Ba$_4$BiTe$_2$Cl (space group I4/mmm, tetragonal) by r2SCAN+rVV10 -> minimum barium–bismuth bond distance d$_{min}$ 3.46 angstrom, minimum barium–chlorine bond distance d$_{min}$ 3.48 angstrom, minimum barium–tellurium bond distance d$_{min}$ 3.48 angstrom
Hf$_4$MnIr$_2$ (space group R$\bar{3}$m, rhombohedral) by DFT (r2SCAN) -> minimum hafnium–iridium bond distance d$_{min}$ 2.76 angstrom, minimum hafnium–manganese bond distance d$_{min}$ 2.76 angstrom
ScZr$_4$Cu (space group P4/mmm, tetragonal) by DFT (r2SCAN) -> minimum zirconium–copper bond distance d$_{min}$ 2.84 angstrom, nearest-neighbour spacing d(Zr–Zr) 3.15 angstrom, nearest-neighbour spacing d(Sc–Sc) 3.21 angstrom
Na6MgBr6Cl2 (space group Fm-3m) by r2SCAN+rVV10 -> minimum magnesium–bromine bond distance d$_{min}$ 2.70 angstrom, minimum sodium–chlorine bond distance d$_{min}$ 2.88 angstrom